DFT results

At the RPBE//rev-vdW-DF2 level, the reaction Ru(CH2CHCHCH2)(PhEt)* → Ru(CH2CHCHCH2)* + PhEt* on Ru(0001) precovered with 7.5 H per nm² (1.59 nm² cell, PhEt: ethylbenzene) (remark: the barrier may be far too high, as the path may not begin at the reactant's lowest pose) shows an ETS − EIS, with the adsorbed reactant as initial state of 0.56 eV, an energy of the activated complex relative to the reactant in the gas phase of 0.32 eV and a TS energy shift, covered minus clean surface, gas-referenced of 0.64 eV.